1. glassy InGaZnO4, O atom (bonded to 3 In; 3.06 Å from the defect) at interstitial H (charge -1; as H on metal; nearest metals Zn at 1.6 Å, In at 2.1 Å, Zn at 2.8 Å, In at 3.0 Å and Ga at 3.3 Å): r²SCAN (remark: not checked against measurements; a learned potential made the glass; usually not the lowest form at this charge; without the cell's charged background, about 0.2 eV higher per unit of positive charge; with the core hole its sign may differ) initial-state O 1s binding-energy shift (relative to its element's mean in the defect-free film) -0.50 eV, initial-state O 1s binding-energy shift (relative to the same atom without the defect) 0.02 eV